Calculations on AuNiO2 [P63/mmc] with PBE yield a calculated band-gap energy of 0.00 eV.
With PBE, we obtain for Hf2Zr4C3N3 [C2/m] a calculated band-gap energy of 0.00 eV.
Calculations on ZrTi3O8 [Cmmm] (biaxially strained by -2.4% in the (010) plane, cell otherwise fixed) with vdW-DF yield a calculated band-gap energy of 2.01 eV.
With HSE06@PBE, we obtain for ZrSi2N4 [P21/m] a calculated band-gap energy of 3.26 eV.